Simulation summary

With r2SCAN meta-GGA, we obtain for CuNi2Cl7 (P-3) a density of 3.09 g/cm³, an energy above competing phases of 79 meV/atom and a cohesive energy of 3.03 eV/atom.

With r2SCAN meta-GGA, we obtain for cesium strontium chloride (CsSrCl3) (Imma) an energy of formation of -2.6 eV/atom.

Calculations on SrBiO2Cl (Cmmm) with r2SCAN meta-GGA yield an energy of formation of -2.2 eV/atom.

Calculations on ScTiCu3Al (R3m) with r2SCAN meta-GGA yield a density of 5.82 g/cm³, an energy above competing phases of 67 meV/atom, a cohesive energy of 4.27 eV/atom and a states at Fermi level of 0.73 per eV per atom.

Calculations on HfTiO4 (P2/c) with r2SCAN meta-GGA yield a volume of 11 Å³/atom.

With G0W0 from r2SCAN, before the exciton, we obtain for FeOCl-type zirconium nitride bromide a theoretical band gap by G0W0, before the exciton of 3.14 eV.

With HSE06 hybrid DFT, we obtain for LiMg4GaO6 (C2/m) a theoretical band gap of 6.1 eV.

With r2SCAN meta-GGA, we obtain for iron germanide (FeGe) (I-4m2) a net moment of 0.0 μB/atom. In the lab, FeGe (B20, P213) shows a saturation moment per atom of 0.5 μB (bulk, field-saturated helimagnet).

Calculations on EuTaCN (R3m) with r2SCAN meta-GGA yield an energy of formation of -0.9 eV/atom.

With r2SCAN+U, we obtain for KV3O5 (P1) a net moment of 0.0 μB/atom.

With r2SCAN+rVV10, we obtain for yttrium sesquitelluride (Y2Te3) (C2/m) an energy of formation of -1.6 eV/atom.

Calculations on Hg2HfF6 (C2/c) with HSE06 hybrid DFT yield a theoretical least direct gap of 3.35 eV.